unimolecular decomposition of SiHFCl(g) to SiFCl(g) and H(g) / B2GP-PLYP-D3(BJ)//ωB97X-D3(BJ) (remark: not checked against measurements) / bond dissociation energy at 0 K 1.88 eV